Within r2SCAN meta-GGA, U3Fe2Ge7 (space group Cmmm) is found to have a σ_abs/V for a small spherical nanoparticle in water at λ = 400–700 nm of 13 μm²/μm³ and a σ_abs/V for a small spherical nanoparticle in water at λ = 700–1350 nm of 4.7 μm²/μm³. monoclinic Bi2CrSe4Cl (space group C2/m) was studied in r²SCAN+rVV10, where its effective hole mass for density of states calculations equals 0.71 m0, its effective valence band density of states (300 K) equals 1.5e+19 per cm³ and its E(VB) − E(VB−1) in the spin channel of the valence-band maximum equals 0.25 eV. monoclinic La8Rh3Ir2 (space group C2/m) was studied in r2SCAN meta-GGA, where its net magnetization equals 0.03 μ_B/atom. Within r²SCAN+rVV10, tetragonal Ag2ZnGeTe4 (space group I-42m) is found to have a colour parameter L* of 61, an a* coordinate in CIELAB color space of 1, a colour coordinate b* of -5 and a C*ab of 6. rhombohedral Sr3PuO6 (space group R-3) was studied in r²SCAN+U, where its unsigned on-site spin magnetic moment (Pu, w/ SOC) equals 1.99 Bohr magnetons and its net spin moment μS from a spin-orbit calculation equals 1.91 μB per formula unit. tetragonal MgCd2F6 (space group P4_2/mnm) was studied in r2SCAN meta-GGA, where its formation energy equals -2.90 eV per atom. monoclinic NbPt8Zn2 (space group C2/m) was studied in r2SCAN meta-GGA, where its volume equals 15.1 Å^3/atom. Within r²SCAN+rVV10, triclinic C34H24N6O10Zn2 (space group P-1) is found to have a ratio of bulk modulus to shear modulus of 3.39, a longitudinal wave velocity of 3.75 km s⁻¹, a shear wave velocity of 1.72 km s⁻¹, a mean sound speed of 1.94 km s⁻¹, a T_Debye of 270 K and an amorphous limit of the lattice thermal conductivity of 0.87 W/mK. Within r²SCAN+rVV10, rhombohedral K4HoAc3S8 (space group R-3m) is found to have a conduction-band effective mass parallel to the ab plane of 0.55 m0 and a c-axis electron effective mass of 0.87 m0. orthorhombic K5VO4F2 (space group Amm2) was studied in r2SCAN meta-GGA, where its EFG Vzz (V) equals -0.92 ×10²¹ V/m², its vanadium electric field gradient (EFG) asymmetry parameter equals 0.64, its V NQCC (absolute value) equals 1.15 MHz, its highest pure quadrupole resonance frequency of vanadium equals 0.236 MHz, its EFG Vzz (F) equals -1.33 ×10²¹ V/m² and its fluorine electric field gradient (EFG) asymmetry parameter equals 0.70. NaHg6Tl (space group P4/mmm) was studied in r2SCAN meta-GGA, where its 450 nm reflectance equals 64 %, its 550 nm reflectance equals 51 %, its 633 nm reflectance equals 46 % and its 650 nm reflectance equals 46 %. Rb2Mg3ScF12 (space group R-3m) was studied in HSE06 hybrid DFT, where its maximum absolute local magnetic moment on F (atomic-sphere integration) equals 0.16 Bohr magnetons.